With HSE06 ΔSCF on r²SCAN geometries, we obtain for the complex formed by interstitial O and a Hf-on-In substitution in indium gallium zinc oxide (InGaZnO$_4$) (space group P2/m, No. 10) (Ga and Zn ordered in rows, charge -1, on the O site with 1 Zn at 1.98 Å and 3 In at 2.15 to 2.17 Å and the In site with 6 O at 2.15 to 2.21 Å, atom: O with 1 Hf at 2.04 Å, 2 Zn at 2.04 to 2.58 Å, 1 In at 2.06 Å and 4 O at 2.40 to 2.55 Å, part of the defect) (remark: such values missed their lab check) an O 1s core-level binding energy shift relative to the average over O sites in the perfect crystal of -1.82 eV.